First-principles data

Formula, Case, Functional, Remark, Result
reaction AsS(g) → As(g) + S(g), -, PBE0-D3(BJ)//ωB97X-D3(BJ), not checked against measurements, energy required to break the bond at T = 0 K 4.00 eV
ZnCl2 crystal, "framework structure, space group Pna21, 4 formula units per primitive cell", rev-vdW-DF2, -, D_calc 3.058 g/cm3; lattice constant along the shortest cell axis 6.117 Å; intermediate unit cell dimension 6.420 Å; longest lattice parameter 7.537 Å; lowest zone-center optical phonon frequency 46 cm⁻¹